First-principles data

formula & space group & system & functional & remark & result \\
\hline
C2 adsorbed on Al/Co-terminated CoAl(110) & - & - & r2SCAN+rVV10//rev-vdW-DF2 & the same calculation in rev-vdW-DF2 missed its lab check; the program warned about an electronic state; the slab's lower magnetic state isn't used & formation energy (against CH4(g) and H2(g)) 3.76 eV \\
α-cristobalite SiO2(101) with 4.9 single silanols per nm² & - & band of the bend of OH bonded to Si (mixed with the Si-O stretch of OH bonded to Si; 6 modes per cell) at the reacting site after the step O-H* + MoOCl4 → O-MoOCl3* + HCl, 1.6 nm² cell & r2SCAN+rVV10 & not checked against measurements; the product may have lower forms & infrared intensity (per cell, field normal to the surface) 170 km/mol \\
(001) face of bare monoclinic WO3 & - & ordered monolayer of the phosphonic acid C12H24F3O3P (R-PO(OH)2 → RPO3H* + H*, R = 12,12,12-trifluorododecyl, H* on a surface anion), 1.84 × 10¹⁴ molecules/cm², 1 per cell & rev-vdW-DF2 & not checked against measurements; protons moved, so the layer isn't quite the equation's product & reaction energy per molecule (from the uncoated surface and the gas, negative if favourable) -2.88 eV; reaction energy per area (from the uncoated surface and the gas, negative if favourable) -5.3 eV/nm² \\
gas-phase unimolecular decomposition of the AlHFCl cation to AlHCl + F⁺ & - & - & ωB97M-V//ωB97X-D3(BJ) & not checked against measurements & dissociation energy at 0 K 12.71 eV \\
the gas-phase abstraction NbCl5 + SiCl3 → NbCl4 + SiCl4 & - & - & ωB97M-V//ωB97X-D3(BJ) & this method missed its lab check on transition metals' reaction enthalpies & reaction enthalpy at 298 K -200.5 kJ/mol; Gibbs energy of reaction at 100 °C and 1 bar -199.2 kJ/mol; Gibbs energy of reaction at 200 °C and 1 bar -198.5 kJ/mol; Gibbs energy of reaction at 300 °C and 1 bar -197.7 kJ/mol; Gibbs energy of reaction at 400 °C and 1 bar -196.9 kJ/mol \\
electron-impact fragmentation of LuOCl gas into the cation LuCl⁺ and the atomic anion O⁻ & - & - & CCSD(T)//ωB97X-D3(BJ) & not checked against measurements & thermochemical threshold energy at 0 K 11.18 eV \\
gas-phase protolysis Rh(acac)(cod) + HCOOH → Rh(HCOO)(cod) + Hacac & - & Hacac: acetylacetone (enol), acac: acetylacetonate, cod: 1,5-cyclooctadiene & transition-state theory with Eckart tunneling on ωB97M-V//ωB97X-D3(BJ) & this method missed its lab check on rates; overstated, as the saddle lies below the reactants & log10 of the reaction probability per collision (100 °C, high-pressure limit) -4.8; log10 of the reaction probability per collision (200 °C, high-pressure limit) -4.5; log10 of the reaction probability per collision (300 °C, high-pressure limit) -4.7; log10 of the reaction probability per collision (400 °C, high-pressure limit) -4.8 \\
zinc monoxide (ZnO) & P63mc & Cd_Zn at the (0001) I1 stacking fault, net charge 0 e & PBEsol on r2SCAN geometries & not checked against measurements & segregation energy (on the site nearest the fault plane, negative if bound) -0.016 eV \\